DFT results

3C-SiC (space group F-43m), nearest-neighbor H<sub>i</sub>–O<sub>C</sub> pair, 3C polytype, charge +1, C2v symmetry, atom: the defect's H, with 2 Si and 1 O as neighbours
functional: r2SCAN
single-atom (Einstein) wavenumber (stiffest axis, with all other atoms held): 1823 cm-1
single-atom (Einstein) wavenumber (middle axis, with all other atoms held): 1186 cm-1
single-atom (Einstein) wavenumber (softest axis, with all other atoms held): 953 cm-1